Calculated properties

YGe2InTe5 (space group P3m1), V_{Te}× (next to 3 Ge and 3 Y), 36-atom supercell by rev-vdW-DF2 -> calculated occupied-unoccupied gap 0.000 eV
Cu2FeSnS4 (space group Fmm2), Sb_{Sn}, sublattice concentration 1/4 by DFT-PBE -> calculated occupied-unoccupied gap 0.000 eV